Simulation summary

formula	case	functional	remark	barrier to diffuse 10 Å from its lowest-energy site [eV]
single interstitial Ca atom in a-Ta3N5	total charge +2, sample mean over the set of cells	PBEsol on r²SCAN geometries	not checked against measurements; a learned potential made the glass; a lower path may be missing	4.48
an extra Y atom in amorphous HfO2	charge +3, mean over cells	DD-PBE0 on r²SCAN geometries	not checked against measurements; a learned potential made the glass; a lower path may be missing; the glass settles at the lowest site, which raises the barrier	5.08